Simulation summary

- monoclinic MoZr2Se3Te3 (Cm): DFT (PBEsol) (remark: not the ground state) density of states within about 0.2 eV of the Fermi level 0.589 states/eV per atom, spin polarisation near the Fermi level 34.29 %, largest spin moment on one atom 1.226 μB
- Ti2GeN (R-3m): DFT (PBEsol) resistivity times mean free path, ρλ (in the basal plane) 8.625 10⁻¹⁶ Ω m², resistivity times mean free path, ρλ (along c) 14.25 10⁻¹⁶ Ω m², Poisson's ratio (Hill average) 0.358, longitudinal speed of sound in a polycrystal 6.415 km/s, transverse speed of sound in a polycrystal 3.013 km/s, elastic Debye temperature 433.0 K
- tetragonal Ni2PdSn (P4/mmm): PET-OMAD-S (machine-learned potential) bulk modulus 171 GPa
- hexagonal Ag3In (P-6m2), constrained to the Ag3Al lattice: HSE06 hybrid DFT calculated band gap 0.00 eV
- orthorhombic Al4TiSnO10 (Amm2): MACE-MPA-0 (machine-learned potential) volume 10.9 Å³ per atom
- trigonal Hf2SnSe6 (P-3m1): DFT (PBEsol) calculated smallest direct gap 1.015 eV
- triclinic InGa2AsNSb (P1): DFT (PBEsol) (remark: doubtful: it relaxed to a cell whose proportions differ from the given one's by over 8%) density of states within about 0.4 eV of the Fermi level 0.077 states/eV per atom, energy of mixing from InGa2As2Sb and InGa2N2Sb in the Cm structure 9.605 meV/atom
- Ag2CdZrTe4 (I-42m): r2SCAN meta-GGA volume 34.0 Å³ per atom
- Sn3S (R-3c): r²SCAN+rVV10 calculated band gap 0.00 eV
- Ac2YTl3Te6 (C2/m): rVV10 electron effective mass 0.58 electron masses
- monoclinic Co2NiPt3Cu6 (C2/m): DFT (PBEsol) density of states within about 0.4 eV of the Fermi level 0.809 states/eV per atom, spin polarisation near the Fermi level -50.19 %, shear modulus (Hill average) 82.75 GPa, Young's modulus (Hill average) 219.5 GPa, highest zone-centre vibration of the computed cell 278.0 cm⁻¹, largest spin moment on one atom 1.663 μB
- CsNaZn2P2 (P-3m1): DFT (PBEsol) lowest optical phonon at the zone centre (negative if imaginary) 53.58 cm⁻¹
- orthorhombic TiTa3Si2 (Fmm2), +1.5% equibiaxial strain in (001): r2SCAN meta-GGA density of states within about 0.2 eV of the Fermi level 0.575 states/eV per atom, energy relative to the unstrained cell 9.190 meV/atom, mean in-plane stress, positive in tension 5.985 GPa
- orthorhombic Cs2HgBr (Cmcm): r2SCAN meta-GGA formation energy -1.16 eV per atom
- tetragonal HfRhCuSi2 (I-4m2): r²SCAN+rVV10 volume 14.4 Å³ per atom
- trigonal Ba2CN2F2 (P-3m1): r2SCAN meta-GGA (remark: doubtful: two programs disagree under PBEsol) hole mass (harmonic mean over directions) 7.744 m_e
- tetragonal V2Sn (I4/mmm), +1% equibiaxial strain in (100): HSE06 hybrid DFT density of states within about 0.2 eV of the Fermi level 0.432 states/eV per atom, mean Fermi velocity 4.567 10⁵ m/s, energy relative to the unstrained cell 2.156 meV/atom, mean in-plane stress, positive in tension 2.315 GPa
- Li2TlBiO4 (I-42m): HSE06 hybrid DFT (remark: without LO-TO splitting) highest zone-center phonon 516 cm⁻¹
- AgPS (Pnma), -1.2% biaxial strain in the (001) plane: HSE06 hybrid DFT volume 20.8 Å³ per atom
- tetragonal SrCdSn2P4 (I-4): r²SCAN+D3(BJ)-ATM formation energy -0.32 eV per atom
- trigonal CaMg2P2 (P-3m1): DFT-LDA volume 20.7 Å³ per atom
- orthorhombic Ga3AlN3Sb (Amm2): MACE-MPA-0 (machine-learned potential) volume 14.9 Å³ per atom
- rhombohedral SnZn3Se3Te (R3m): DFT (PBEsol) (remark: without LO-TO splitting) highest zone-center phonon 220 cm⁻¹
- orthorhombic Sr2Au (Pnnm), -1.2% equibiaxial strain in (010): r2SCAN meta-GGA density of states within about 0.2 eV of the Fermi level 0.586 states/eV per atom, energy relative to the unstrained cell 1.010 meV/atom, mean in-plane stress, positive in tension -0.379 GPa
- rhombohedral In5N2PAs2 (R3m), +1.6% equibiaxial strain in (0001): PET-OMAD-S (machine-learned potential) lowest optical phonon at the zone centre (negative if imaginary) 31.72 cm⁻¹
- WCo2B4 (Immm): DFT (PBEsol) formation energy -0.42 eV per atom
- monoclinic LaY3Sb2Se2 (Pm), -1.5% (100) biaxial strain, out-of-plane dimension fixed: DFT (PBEsol) (remark: without LO-TO splitting) highest zone-center phonon 204 cm⁻¹
- tetragonal MoRh2Cu (I4/mmm): DFT (PBEsol) (remark: without LO-TO splitting) highest zone-center phonon 223 cm⁻¹
- monoclinic Y2ScPt6Pd3 (C2/m), -1.5% equibiaxial strain in (010): DFT (PBEsol) density of states within about 0.4 eV of the Fermi level 0.669 states/eV per atom, energy relative to the unstrained cell 7.773 meV/atom, mean in-plane stress, positive in tension -5.159 GPa
- triclinic CsAlC2S3O3 (P1): SevenNet-0 (machine-learned potential) bulk modulus 24 GPa
- Ca2PdNiZn (Imm2), -1.5% biaxial strain in the (001) plane: r2SCAN meta-GGA calculated band gap 0.00 eV
- Pt2Al (Fm-3m): MS2 density of states within about 0.2 eV of the Fermi level 0.321 states/eV per atom, mean Fermi velocity 9.631 10⁵ m/s